At the HSE06 hybrid DFT level, Rh2Cu3 in R-3m shows an average volume per atom of 12.7 Å³/atom.

At the MACE-MPA-0 (machine-learned potential) level, Hf4Ru5Li in P4/mmm (lattice fixed to that of Hf4Ru5Zn) shows a K0 of 150 GPa.

According to PET-OMat-S (machine-learned potential), Al7P2As3Sb2 in Cm has a Debye temperature from elastic constants of 373.9 K.

At the r2SCAN meta-GGA level, ordered Ta0.1Nb0.9 in P4/mmm ((001) plane strained biaxially by -1%) shows a length of lattice vector a of 3.267 Å, a c of 16.71 Å, a volumetric mass density of 9.471 g cm⁻³, a mean nearest-neighbor separation of 2.848 Å, a min. Nb–1NN distance of 2.844 Å and a maximum distance from Nb to its first-shell neighbors of 2.860 Å.

At the HSEsol level, FeSbO4 in I41md (AFM, alternating (001) planes) shows a theoretical energy gap of 2.64 eV.

At the DFT (PBEsol) level, Y2HfO5 in Cmcm ((001) plane strained biaxially by -1.2%) shows a hole conductivity effective mass (directional harmonic mean) of 1.631 mₑ, a strain energy Es of 4.577 meV atom⁻¹ and a mean in-plane stress (negative in compression) of -3.853 GPa.

According to r²SCAN+SOC, Hf2ZrGe2 in P4/mbm has a density of states N(E) averaged over approximately EF ± 0.2 eV of 0.670 states/eV per atom.

At the HSE06 hybrid DFT level, CuHg2GaSe4 in Cm shows a theoretical energy gap of 0.25 eV.

According to MACE-MPA-0 (machine-learned potential), InGa5P2Sb4 in P3m1 has a ΔEf of -0.16 eV per atom.

At the HSE06 hybrid DFT level, Pt2Ni3CuAl6 in Amm2 shows a theoretical energy gap of 0.00 eV.

At the DFT-LDA level, MnBr3 in R-3 (spins ferromagnetic) shows a magnetization M of 1.00 μ_B/atom.

At the r2SCAN meta-GGA level, Mg4LaAl3 in P4/mmm shows a ΔEf of -0.15 eV per atom.

At the r2SCAN meta-GGA level, BiSb3Te6 in C2/m (37% unlike-species pairs, C2/m ordering) (remark: doubtful: it includes the strain energy of another functional's geometry) shows a ΔEf of 0.02 eV per atom.

According to rSCAN, SrSiO3 in Pm-3m ((001) plane strained biaxially by -1%) has a strain energy Es of 2.504 meV atom⁻¹ and a mean in-plane stress (negative in compression) of -3.863 GPa.

According to DFT (PBEsol), Au5Ag in P-62m has a length of lattice vector a of 4.952 Å, a c of 4.784 Å, a volumetric mass density of 17.86 g cm⁻³ and a mean nearest-neighbor separation of 2.858 Å.

According to r2SCAN meta-GGA, TiCo4Cu in F-43m (on the lattice of TiCo4Pt) (remark: doubtful) has a K0 of 155 GPa.

According to HSE06 hybrid DFT, MgZrNi4 in F-43m has a density of states N(E) averaged over approximately EF ± 0.2 eV of 0.420 states/eV per atom, a Hill shear modulus of 69.95 GPa, an aggregate Young's modulus Y (VRH) of 183.4 GPa, an elastic stiffness coefficient c11 of 230.4 GPa, an elastic stiffness coefficient c12 of 127.0 GPa and an elastic stiffness coefficient c44 of 85.66 GPa.

According to HSE06 hybrid DFT, LaPt4Ag in F-43m has a density of states N(E) averaged over approximately EF ± 0.2 eV of 0.560 states/eV per atom, a Hill shear modulus of 69.10 GPa, an aggregate Young's modulus Y (VRH) of 182.3 GPa, an elastic stiffness coefficient c11 of 243.4 GPa, an elastic stiffness coefficient c12 of 130.2 GPa and an elastic stiffness coefficient c44 of 78.96 GPa.

At the TASK level, BaCeAuTe3 in Cmcm shows a magnetization M of 0.17 μ_B/atom.

According to MACE-MPA-0+D3(BJ) (machine-learned potential), SiHBr3 in P63 has a frequency of the lowest Γ-point optical mode (negative values denote imaginary frequencies) of 32.44 1/cm.

At the WC level, Ru2Al3 in I4/mmm (+0.75% uniaxial strain along [100]) (remark: doubtful: the average over energy may be far from the value at the Fermi level itself, and can even change the other way) shows a density of states N(E) averaged over approximately EF ± 0.2 eV of 0.259 states/eV per atom.

At the DFT (PBEsol) level, Nb2W2CN2 in C2 (C2 ordering) shows a ΔEf of -0.57 eV per atom.

At the HSE06+D3(BJ) level, C10H10AuN2S8 in P-1 (remark: doubtful: it includes the strain energy of another functional's geometry) shows a ΔEf of 0.00 eV per atom.

According to DFT (PBEsol), Al3BNP3 in Cm (+2% (010) biaxial strain, out-of-plane dimension fixed) has a strain energy Es of 9.874 meV atom⁻¹ and a mean in-plane stress (negative in compression) of 5.029 GPa.